First-principles data

With r²SCAN+SOC, we obtain for Ta11TiAl3C9 in Cm (close pair) (remark: doubtful: it includes the strain energy of another functional's geometry) a pair interaction energy (negative = attractive) of 0.422 eV.
With MACE-MPA-0 (machine-learned potential), we obtain for PtCo2Si2 in P4/mbm, #127 a mean atomic volume of 11.9 Å^3/atom.
With r2SCAN meta-GGA, we obtain for the V_Ge (q = 0) defect (site 2 of 3) in Ni6ZrGe6 in P-31m, #162 (39-atom supercell, elemental reference states) a ΔEf of 1.51 eV.
With HSE06 hybrid DFT, we obtain for the O_i (q = 0) defect in GaIn7P4As4 in Pmm2, #25 (32-site supercell) a computed maximum gap around the Fermi energy of 0.976 eV and a computed energy gap between occupied and unoccupied states of 0.976 eV.
With DFT (PBEsol), we obtain for Mg3NiO4 in Cmmm a total magnetic moment per atom of 0.25 μ_B/atom.
With DFT (PBEsol), we obtain for the V_Rh (q = 0) defect in Au4RhMg2 in I4/mmm, #139 (28-site supercell) a N(E) within ~0.4 eV of EF of 0.335 states/eV per atom.
Calculations on the (110) face of RbCsTe3 in Cmc21, #36 (film thickness 13.7 Å) with HSE06 hybrid DFT yield a CBM depth below vacuum of 2.80 eV.
With TM, we obtain for the (110) face of AgAuSc in I4mm, #107 (film thickness 12.4 Å) (remark: doubtful: it includes the strain energy of another functional's geometry) an E_surf of 1.44 J/m^2.
Calculations on the (001) face of Cu5Pt4 in I4/mmm, #139 (film thickness 3.8 Å) with r2SCAN meta-GGA yield an E_vac − EF of 5.22 eV.
With HSE06 hybrid DFT, we obtain for the V_Ru (q = 0) defect (14-fold site) in Ru3NbSi2 in P4/mmm, #123 (24-site supercell) a N(E) within ~0.4 eV of EF of 0.390 states/eV per atom.
Calculations on the (100) face of HfCoFeSi2 in I-4m2, #119 (film thickness 7.5 Å) with r2SCAN meta-GGA yield an E_surf of 2.87 J/m^2.
Calculations on Bi substituting for Sn in Ni3Sn in I4/mmm (1 in 8) with DFT-LDA (remark: doubtful: it includes the strain energy of another functional's geometry) yield a substitutional energy of 1.33 eV.
Calculations on CdHg4SeTe4 in Imm2 with PET-OMAD-S+D3(BJ) (machine-learned potential) yield an E_form of -0.10 eV/atom.
Calculations on the Mg_Y (q = 0) defect in Zn3YMg3 in P63/m, #176 (28-atom supercell, elemental reference states) with DFT (PBEsol) yield a ΔEf of 0.96 eV.
With HSE06 hybrid DFT, we obtain for the (100) face of CoSi in Pnma, #62 (film thickness 7.9 Å) a N(E) within ~0.2 eV of EF of 0.248 states/eV per atom, a spin polarization P close to the Fermi level of 42.96 % and a maximum spin magnetic moment on a single atom of 1.632 μ_B.
Calculations on Al6Cu2CoRh in P3m1, #156 with HSE06 hybrid DFT (remark: doubtful: it includes the strain energy of another functional's geometry) yield an E_form of -0.46 eV/atom.
Calculations on MgLi3O in R-3m, #166 with DFT (PBEsol) yield a computed VBM–CBM gap of 0.00 eV.
With WC, we obtain for Al5Zn3 in R-3m, #166 a mean atomic volume of 15.6 Å^3/atom.
Calculations on Al3PtY4 in Pmm2, #25 with HSE06 hybrid DFT yield a N(E) within ~0.4 eV of EF of 0.596 states/eV per atom.
Calculations on the V_Pd (q = 0) defect in Pd2HfSr in P4/mmm, #123 (32-atom supercell, elemental reference states) with r2SCAN meta-GGA yield a ΔEf of 2.15 eV.
Calculations on Ti3Se3S2Te in Cm with HSE06+D3(BJ) yield a computed VBM–CBM gap of 0.00 eV.
Calculations on Rh3Bi2S2 in R-3m with r²SCAN+SOC yield a N(E) within ~0.4 eV of EF of 0.560 states/eV per atom.
Calculations on the V_Zn (q = 0) defect (site 2 of 3) in Zn5ScMg4 in P4/mmm, #123 (40-site supercell) with HSE06 hybrid DFT yield a N(E) within ~0.4 eV of EF of 0.330 states/eV per atom.
Calculations on the (110) face of Cu2NiPd3 in P4/mmm, #123 (film thickness 4.1 Å) with PBEsol+DMFT yield a long-time d-shell moment in the paramagnet (maximum over sites) of 0.933 μ_B and a maximum short-time (τ = 0) d-shell moment of 1.047 μ_B.